When the N interstitial (Nᵢ) in hafnon (HfSiO₄) is calculated with DFT-r2SCAN (remark: the spin is unsure; a lower state may be missing; this charge state isn't settled), the local magnetic moment on the N atom in charge state +4, within its PAW sphere is 0.31 μ_B and the local magnetic moment on the N atom in charge state 0, within its PAW sphere is 0.44 μ_B.